DFT results

Calculations on monoclinic Pt2CuAl5 intermetallic (Pm) ((010)-plane biaxial strain: +3%) with r2SCAN yield a density of states N(E) averaged over approximately E_F ± 0.2 eV of 0.312 states/eV per atom, a strain energy per atom of 8.193 meV per atom and a mean in-plane stress σ_∥ (positive = tensile) of 3.365 GPa. With PBEsol, we obtain for monoclinic TaVMoSi6 (tantalum vanadium molybdenum silicide) (P2) ((001)-plane biaxial strain: +2.4%) a density of states N(E) averaged over approximately E_F ± 0.2 eV of 0.457 states/eV per atom. With PBEsol, we obtain for TlSrHg2 (Fm-3m) (on the lattice of NaSrHg2) a density of states N(E) averaged over approximately E_F ± 0.2 eV of 0.532 states/eV per atom and an average v_F of 8.524 10⁵ m/s. Calculations on trigonal Rh3Si2 (rhodium silicide) (P-3m1) ((0001) in-plane biaxial strain of +2%, no out-of-plane cell relaxation) with PBEsol yield a density of states N(E) averaged over approximately E_F ± 0.2 eV of 0.248 states/eV per atom, a strain energy per atom of 17.43 meV per atom and a mean in-plane stress σ_∥ (positive = tensile) of 9.709 GPa. With r²SCAN+rVV10, we obtain for NiFeSeTe (Pmm2) a density of states N(E) averaged over approximately E_F ± 0.2 eV of 0.961 states/eV per atom, an average v_F of 2.486 10⁵ m/s, a spin polarization near the Fermi level of -23.58 % and a largest local spin magnetic moment μ_spin of 2.905 μB. With r2SCAN, we obtain for orthorhombic VWC (vanadium tungsten carbide) (Pmn21) (-1.6% uniaxial deformation along [100]) a density of states N(E) averaged over approximately E_F ± 0.2 eV of 0.511 states/eV per atom. Calculations on trigonal Ta2TiMoC2 (tantalum titanium molybdenum carbide) (P3m1) with r2SCAN yield a density of states N(E) averaged over approximately E_F ± 0.2 eV of 0.532 states/eV per atom. Calculations on orthorhombic HfZrTiN3 (hafnium zirconium titanium nitride) (Imm2) with revPBE yield a density of states N(E) averaged over approximately E_F ± 0.2 eV of 0.378 states/eV per atom. Calculations on monoclinic CoPtNi2Si4 (cobalt platinum nickel silicide) (Pm) ((001) in-plane biaxial strain of +2.4%, no out-of-plane cell relaxation) with LDA yield a density of states N(E) averaged over approximately E_F ± 0.2 eV of 0.287 states/eV per atom, a strain energy per atom of 19.61 meV per atom and a mean in-plane stress σ_∥ (positive = tensile) of 10.07 GPa. Calculations on NiAs-type MoN (P63/mmc) (-1.5% uniaxial strain along [0001]) with LAK yield a density of states N(E) averaged over approximately E_F ± 0.2 eV of 0.451 states/eV per atom and an average v_F of 7.193 10⁵ m/s. With LAK, we obtain for CaBi2 (Cmcm) (remark: doubtful) a density of states N(E) averaged over approximately E_F ± 0.2 eV of 0.365 states/eV per atom. With RPBE+D3, we obtain for Be2BiCl (P3m1) a density of states N(E) averaged over approximately E_F ± 0.2 eV of 0.182 states/eV per atom. With optB88-vdW, we obtain for tetragonal HfTiVN3 (hafnium titanium vanadium nitride) (I4mm) ((001)-plane biaxial strain: +1%) a density of states N(E) averaged over approximately E_F ± 0.2 eV of 0.541 states/eV per atom. Calculations on tetragonal In2CO (P4/mmm) ((001) in-plane biaxial strain of +2%, no out-of-plane cell relaxation) with PBE+D4 yield a density of states N(E) averaged over approximately E_F ± 0.2 eV of 0.171 states/eV per atom and an average v_F of 7.484 10⁵ m/s. Calculations on SnGe (P2/c) with LDA yield a density of states N(E) averaged over approximately E_F ± 0.2 eV of 0.419 states/eV per atom and an average v_F of 10.71 10⁵ m/s. Calculations on orthorhombic ordered Sn2.5Ge0.5C2 (Imm2) with PBEsol (remark: doubtful: the k-mesh, or the interpolation on it, may be too coarse) yield a density of states N(E) averaged over approximately E_F ± 0.2 eV of 0.088 states/eV per atom.